Computed values

[r²SCAN+rVV10] AlN(0001) 2×2 (N adatoms, H-covered), reaction SiH4(g) + H* → SiH3* + H2(g) (exchange with a surface group; the molecule's H atom bonds to the surface group's H atom, and the rest of the molecule stays on the surface) at a surface N adatom, slab model with a 1.00 nm² lateral cell (remark: other bonds change too; the product isn't quite the equation's): ΔZPE of reaction (separated reactants → separated products) = -0.17 eV
[r²SCAN+rVV10] hydroxylated monoclinic HfO2(001), with 7.6 bridging OH per nm², reaction O-H* + O-Hf(C5H5)(NMe2)2* → (O)2Hf(C5H5)(NMe2)* + HNMe2 (later ligand exchange; following O-H* + HfCp(NMe2)3 → O-Hf(C5H5)(NMe2)2* + HNMe2; the grafted Hf is bonded to two O and one OH of the surface), 1.06 nm² cell: zero-point correction to ΔE_rxn, to the separated products = -0.05 eV
[r²SCAN+rVV10] amorphous Si3N4 with 4.3 NH2 and 4.3 NH per nm², etch step (*N)2(*NH)SiF + H2O(g) → (*N)(*NH)SiF(OH) + *NH (H2O breaking the Si-N back bond (to *N)), at the Si that starts bonded to F at 1.61, N at 1.70, N at 1.78 and N at 1.82 Å, whose 1.82 Å bond breaks, 1.16 nm² cell (remark: its edge-sharing tetrahedra may be unusually reactive; one patch of a glass that a learned potential made; one site of one small amorphous model; the surface is metastable, as it has a lower form): vibrational zero-point correction to the product energy with respect to the infinitely separated reactants = 0.16 eV
[r²SCAN+rVV10] Si(100)-(2×1), with one F on each dimer atom, etch step F2(g) → F (on a further Si and a further Si) + F (on a further Si), with the surface's Si-Si parted (the first reaction of F2 near the Si-Si back bond of (*Si)SiF3; once the site has reacted with 2 F2; Ge in place of one of the site's Si neighbours), 1.18 nm² cell (remark: a ligand bridges two atoms, which the equation doesn't show): zero-point contribution to the reaction energy, referenced to the separated reactants and taken to the product = 0.06 eV
[r²SCAN+rVV10] phosphosilicate glass with one P to eight Si (modelled as Si32P4O74), reaction Si-O + NH3 → Si-NH2 + H-O of one molecule with one Si-O bond, at one 1.61 Å bond picked as typical, with the attacked Si bonded to 4 O, and the leaving O to 2 Si at an angle of 156° to the bond (remark: the glass is a bond-switching model; other bonds change too; the attacked bond doesn't fully break): zero-point energy correction to the reaction energy (relative to the free gas and the empty glass) = 0.13 eV
[r²SCAN+rVV10] H-covered Ge(111), reaction BH3(g) + H* → BH2* + H2(g) (exchange with a surface group; the two bonds swap partners) at a surface Ge atom, 1.25 nm² cell: ΔZPE of reaction (separated reactants → separated products) = -0.09 eV
[r²SCAN+rVV10] otherwise clean Si(001)-2×1, reaction I* + H* → HI(g) (recombinative desorption) at the two atoms of one dimer (Si-I and Ge-H), 2.36 nm² cell: zero-point correction to ΔE_rxn, to the separated products = -0.09 eV
[r²SCAN+rVV10] amorphous HfAl2O5, reaction Al-O + HF → Al-F + H-O of one molecule with one Al-O bond, at one 1.88 Å bond picked for a low product, with the attacked Al bonded to 6 O, and the leaving O to 3 Al at angles of 89° and 120° to the bond (remark: a learned potential made the glass; other bonds change too; the molecule falls apart with no barrier; includes a lasting rearrangement of the glass): zero-point energy correction to the reaction energy (relative to the free gas and the empty glass) = 0.12 eV
[r²SCAN+rVV10] Nb(110) at a terrace loading of 0.8 Cl/nm², etch step *NbOCl + *Cl → NbOCl2(g) (the Nb is an adatom, and takes Cl from the terrace), periodic surface cell, 1.23 nm² in area (remark: the open-shell product is less sure): ZPVE correction to the reaction energy to the isolated products = -0.03 eV
[r²SCAN+rVV10] bare m-ZrO2(-111) surface, etch step *Zr + *OH + HF(g) → *Zr-F + H2O(g) (HF turning OH into H2O; once the site has reacted with 1 HF), periodic surface cell, 1.33 nm² in area: ΔZPE of reaction (separated reactants → separated products) = -0.01 eV
[r²SCAN+rVV10] otherwise H-passivated 4H-SiC(000-1), reaction SiHCl(g) → SiHCl* (addition to dangling bonds; the Si atom bridges the two sites) at two neighbouring top atoms (bare C and bare C), slab model with a 0.98 nm² lateral cell: ΔE_ZPE of the product state, referenced to the separated reactants = 0.13 eV
[r²SCAN+rVV10] α-quartz SiO2(0001) with 9.7 geminal silanols per nm², etch step (*O)SiF3 + CHF3(g) → *OCHF2 + SiF4(g) (CHF3 breaking the last Si-O back bond; once the site has reacted with 1 HF), 1.44 nm² cell: ΔZPE of reaction (isolated reactants to isolated products) = 0.00 eV
[r²SCAN+rVV10] fivefold site of ScF3(100), ligand transfer F* + Si(CH3)4 → CH3* + SiF(CH3)3, which hands CH3 to a top Sc atom (originally bonded to 5 F), periodic surface cell, 1.62 nm² in area (remark: the product has a lower form): ΔZPE of reaction (separated reactants → separated products) = -0.05 eV
[r²SCAN+rVV10] Ru(0001) at a terrace loading of 1.0 F/nm², etch step *RuF + *F → RuF2(g) (the Ru is an adatom, and takes F from the terrace), periodic surface cell, 1.01 nm² in area (remark: the open-shell product is less sure): ZPVE correction to the reaction energy to the isolated products = -0.03 eV
[r²SCAN+rVV10] Ir(111), with a quarter layer of O in fcc hollows (2×2), reaction RuCp2 → C10H9Ru* + H* (dissociative adsorption), 1.02 nm² cell: ΔE_ZPE of the product state, referenced to the separated reactants = -0.14 eV
[r²SCAN+rVV10] hydroxylated MgO(111), with 13.1 bridging OH per nm², etch step *Mg + *OH + HCl(g) → *Mg-Cl + H2O(g) (HCl turning OH into H2O), simulation box with 0.91 nm² in-plane area: ΔZPE of reaction (isolated reactants to isolated products) = 0.06 eV